Computed values

Crystal & Space group & Method & Volume [Å³ per atom] \\
\hline
HfZrCdC & Amm2, no. 38 & PBEsol & 16.9 \\